Simulation summary

DFT (LDA) predicts that orthorhombic LaZn2GaAl (Imm2, orthorhombic) has a mean density of states in a window of roughly ±0.2 eV centred on EF of 0.270 states/eV per atom.